DFT results

At the DFT (r2SCAN) level, orthorhombic Ti6VGa in No. 38 shows an elastic constant (C11) of 167 GPa, an elastic constant (C12) of 99.4 GPa, an elastic constant (C13) of 69.0 GPa, an elastic constant (C22) of 134 GPa, an elastic constant (C23) of 98.3 GPa and an elastic constant (C33) of 157 GPa. According to DFT (r2SCAN), monoclinic Cs2NaCo(CN)6 in No. 14 has an elastic constant (C46) of 0.4 GPa. At the DFT (r2SCAN) level, monoclinic LaInS3 in No. 11 shows an elastic constant (C46) of 3.4 GPa. At the r2SCAN+U level, triclinic MgTi3V5O16 in No. 1 shows an elastic constant (C44) of 55.3 GPa, an elastic constant (C55) of 49.7 GPa, an elastic constant (C66) of 88.2 GPa, an elastic constant (C14) of -6.0 GPa, an elastic constant (C15) of 0.7 GPa and an elastic constant (C16) of -3.8 GPa. According to r2SCAN+U, orthorhombic CrMoO4 in No. 65 has an elastic constant (C11) of 541 GPa, an elastic constant (C12) of 33.2 GPa, an elastic constant (C13) of 151 GPa, an elastic constant (C22) of 446 GPa, an elastic constant (C23) of 176 GPa and an elastic constant (C33) of 476 GPa. At the r2SCAN+rVV10 level, monoclinic SbSe in No. 12 shows an elastic constant (C11) of 39.5 GPa, an elastic constant (C12) of 17.5 GPa, an elastic constant (C13) of 9.5 GPa, an elastic constant (C22) of 82.1 GPa, an elastic constant (C23) of 27.2 GPa and an elastic constant (C33) of 29.0 GPa. According to DFT (r2SCAN), cubic YMgPdIn in No. 216 has an elastic constant (C11) of 92.6 GPa, an elastic constant (C12) of 67.4 GPa and an elastic constant (C44) of 23.1 GPa. At the DFT (r2SCAN) level, orthorhombic Sc2SnS4 in No. 63 shows an elastic constant (C11) of 130 GPa, an elastic constant (C12) of 38.7 GPa, an elastic constant (C13) of 35.3 GPa, an elastic constant (C22) of 103 GPa, an elastic constant (C23) of 44.1 GPa and an elastic constant (C33) of 98.0 GPa. At the DFT (r2SCAN) level, rhombohedral Bi2MgSnO6 in No. 146 shows an elastic constant (C11) of 195 GPa, an elastic constant (C12) of 101 GPa, an elastic constant (C13) of 34.5 GPa, an elastic constant (C33) of 140 GPa, an elastic constant (C44) of 41.4 GPa and an elastic constant (C14) of 20.7 GPa. At the DFT (r2SCAN) level, tetragonal YbFe4Ge2 in No. 136 shows an elastic constant (C11) of 170 GPa, an elastic constant (C12) of 66.2 GPa, an elastic constant (C13) of 98.2 GPa, an elastic constant (C33) of 144 GPa, an elastic constant (C44) of 59.1 GPa and an elastic constant (C66) of 58.2 GPa. At the DFT (r2SCAN) level, cubic ScMnPd2 in No. 225 shows an elastic constant (C11) of 143 GPa, an elastic constant (C12) of 120 GPa and an elastic constant (C44) of 58.8 GPa. According to r2SCAN+rVV10, triclinic Sc2Te3 in No. 2 has an elastic constant (C44) of 30.6 GPa, an elastic constant (C55) of 30.2 GPa, an elastic constant (C66) of 29.1 GPa, an elastic constant (C14) of -0.5 GPa, an elastic constant (C15) of 1.6 GPa and an elastic constant (C16) of 0.5 GPa. At the DFT (r2SCAN) level, tetragonal Pd9AlSn2 in No. 123 shows an elastic constant (C11) of 207 GPa, an elastic constant (C12) of 155 GPa, an elastic constant (C13) of 152 GPa, an elastic constant (C33) of 207 GPa, an elastic constant (C44) of 76.2 GPa and an elastic constant (C66) of 76.1 GPa. At the DFT (r2SCAN) level, KZnB3O6 in P-1 shows an elastic constant (C24) of -7.0 GPa, an elastic constant (C25) of 0.4 GPa, an elastic constant (C26) of 21.2 GPa, an elastic constant (C34) of -5.8 GPa, an elastic constant (C35) of 36.8 GPa and an elastic constant (C36) of 3.7 GPa. According to r2SCAN+rVV10, cubic La3Pd3Sb4 in No. 220 has an elastic constant (C11) of 110 GPa, an elastic constant (C12) of 63.1 GPa and an elastic constant (C44) of 21.4 GPa. According to DFT (r2SCAN), monoclinic BaB2O3(OH)2 in No. 13 has an elastic constant (C46) of -8.1 GPa.